Calculated properties

Task: estimate the r2SCAN+U result for MgMn₂O₉P₂ in Pnma.
Answer: magnetisation 0.58 T

Task: estimate the DFT-r2SCAN result for tin vanadium oxide (SnV₂O₆) in P-31m.
Answer: magnetisation 0.25 T and spin polarisation at Fermi level 100 %

Q: What does DFT-r2SCAN give for cobalt germanide (Co₈Ge) in I4/mmm?
A: The magnetisation is 1.65 T and the spin polarisation at Fermi level is -57 %.

Q: What does DFT-r2SCAN give for Ba₃SrCa₅ intermetallic in P6₃/mcm?
A: The magnetisation is 0.004 T and the spin polarisation at Fermi level is -16 %.

Task: estimate the r2SCAN+U+rVV10 result for thallium silver cobalt chloride (TlAgCoCl₄) in I-4.
Answer: magnetisation 0.17 T

Q: What does r2SCAN+U give for Li4NiSeO6 in C2?
A: The magnetisation is 0.23 T.

Q: What does r2SCAN+U+rVV10 give for cesium chromium chloride (Cs₄CrCl₆) in P4/mnc?
A: The magnetisation is 0.12 T.

Q: What does r2SCAN+U give for europium magnesium neptunium oxide (Eu₂MgNpO₆) in C2/m?
A: The magnetisation is 1.29 T and the spin polarisation at Fermi level is 100 %.